When the Sc$_\text{Hf}$ defect in monoclinic hafnium dioxide (total magnetization (μB): 2 for q = +1, 1 for q = 0) is calculated with HISS (remark: the same atoms are lower as another defect; the host also self-traps holes; such values missed their lab check), the vertical photoionization energy (hole release from charge +1) is 2.25 eV.
When CF$_{3}$C(O)$_{2}$CHC(O)CFO/Cu(111) is calculated with rev-vdW-DF2, the net Bader charge on the adsorbate is -1.88 e, the work function change on adsorption (one adsorbate per 1.41 nm²) is 0.38 eV and the highest harmonic wavenumber of the adsorbate is 3129 cm-1.
When bcc tantalum metal (single-crystalline, (111) top surface, in-plane current with I ⟂ [10-1], specularity parameter p = 0 at all surfaces) is calculated with r²SCAN + a Boltzmann size-effect model (remark: not checked against measurements), the square-wire resistivity at 295 K (5 nm wide) is 22.1 μΩ cm, the square-wire resistivity at 295 K (10 nm wide) is 17.8 μΩ cm and the square-wire resistivity at 295 K (20 nm wide) is 15.8 μΩ cm.
We ran RPBE//rev-vdW-DF2 on the reaction Al(CH3)* → Al* + CH3* on Al/Ni-terminated NiAl(110) precovered with 12.8 Al per nm² (simulation cell of 0.94 nm² in the surface plane) and found that its activation barrier from the adsorbed reactant is 0.67 eV and its energy of the transition state less that on the clean surface, both relative to the gas is -0.92 eV.
When the gas-phase dissociative electron attachment e⁻ + GaMe2(hfac) → GaMe2 + hfac⁻ (hfac: hexafluoroacetylacetonato) is calculated with PBE0-D3(BJ)//ωB97X-D3(BJ) (remark: not checked against measurements), the thermochemical threshold energy at 0 K is 0.82 eV.
When a Ga atom (with a share of the trapped electrons; neighbours O at 1.90, 1.95 and 2.02 Å; nearest metal Ga at 2.48 Å; 2.84 Å from the defect) at interstitial H (charge -1; as a hydroxyl; nearest metals Ga at 2.5 Å, Ga at 2.6 Å, Ga at 2.6 Å, Ga at 2.7 Å and Ga at 2.8 Å) in amorphous Ga-Zn mixed oxide with a molar Ga-to-Zn ratio of 5:1 is calculated with r²SCAN ΔSCF (remark: not checked against measurements; a learned potential made the glass; metals trap two of the electrons, and in HSE06 such forms are almost never as stable as charge +1; without the cell's charged background, about 0.2 eV higher per unit of positive charge), the core-level Ga 2p binding-energy shift (relative to its element's mean in the defect-free film) is -0.57 eV.
When the gas-phase reaction Ag(NEt2) → AgH + EtN=CHMe is calculated with transition-state theory on CCSD(T)//PBE0-D3(BJ) (remark: not checked against measurements), the log10 of the high-pressure rate constant in s⁻¹ (200 °C) is -3.7, the log10 of the high-pressure rate constant in s⁻¹ (300 °C) is -0.7 and the log10 of the high-pressure rate constant in s⁻¹ (400 °C) is 1.5.
We ran r2SCAN on SnO$_{2}$ (P42/mnm) heavily doped with Cl to 1.7×10²¹ cm⁻³ (3.12% substitution of O) (periodically repeated neutral impurities of C$_{2v}$ symmetry, r2SCAN lattice of the pure host, spin-orbit coupling not included) (remark: not checked against measurements; another form is close in energy, and other methods may prefer it) and found that its Fermi level above the conduction band edge (undoped host with as many electrons in jellium) is 1.587 eV.
We ran B3LYP-D4/C-PCM on the second intermediate in the aqueous cleavage of the B-O bond of B(OH)2-OB(OH)2 (a cluster model of B2O3) by H3PO4 (3 further explicit waters, etchant at 1 mol/L, associative path; at this point: adduct) and found that its B-O distance (bond to the leaving group) is 1.633 Å.
We ran PBEsol on Y-doped tetragonal (P42/nmc) ZrO$_{2}$ with Y on 6.25% of cation sites and compensating vacancies on 1.56% of O sites (epitaxially strained to the (001) plane of the polar phase at -1% biaxial strain, in its own lowest-energy orientation, single Zr$_{30}$Y$_{2}$O$_{63}$ SQS) (remark: not checked against measurements) and found that its mean optical permittivity is 5.48.
We ran r²SCAN ΔSCF on r²SCAN+rVV10 geometries on an O atom (in C9H24NO3Si, which has no bond to the surface; bonded to C and Si; one of 3 alike) of reacted (3-aminopropyl)triethoxysilane (turned into C9H24NO3Si (with H from the slab, with no bond to the surface)) on 1 ML H(fcc)/Ru(0001) (adsorbate coverage of 0.63 per nm²) (remark: not checked against measurements; other products may be lower; the hole is probably overscreened in this small cell) and found that its core-level O 1s binding-energy shift (relative to O bonded to C and Si in gaseous APTES, after adding the adsorbate-free surface's work function) is 1.11 eV and its final-state (screening) part of the O 1s shift (relative to O bonded to C and Si in gaseous APTES, after adding the adsorbate-free surface's work function) is -0.77 eV.
We ran LAK on r²SCAN geometries on an O atom (bonded to 2 In and 2 Zn; 3.63 Å from the defect) at interstitial H (charge -1; as H on metal; nearest metals In at 1.8 Å, In at 2.1 Å, Zn at 2.3 Å, In at 3.2 Å and In at 3.3 Å) in In-Ga-Zn oxide (amorphous, 5:1:3 metal atomic ratio) (remark: such values missed their lab check; a learned potential made the glass; usually not the lowest form at this charge; includes a lasting rearrangement of the glass; the sign means little, as η is near 1) and found that its quadrupole coupling C_Q of ¹⁷O is -2.28 MHz.